ScY$_2$Ge$_2$ (P4/mbm, #127)
functional: DFT (r2SCAN)
lowest intraband plasma frequency over all polarization directions: 1.78 eV
largest plasma energy ħω_p along any direction: 2.79 eV
root mean square Fermi velocity: 2.96 10⁵ m/s
resistivity scaling figure of merit ρ$_0$ × λ: 25.8 10⁻¹⁶ Ω m²
ρλ along the best axis: 21.3 10⁻¹⁶ Ω m²
resistivity times electron mean free path along the axis where the product is largest: 45.4 10⁻¹⁶ Ω m²